Simulation summary

wurtzite GaN doped with Sc (41.7% of all cation sites), with the dopants restricted to alternating c-planes, Ga28Sc20N48 periodic cell, no epitaxial constraint, relaxed lattice by LDA (remark: not checked against measurements) → static permittivity perpendicular to c (at fixed strain) 11.62, static permittivity along c (at fixed strain) 13.29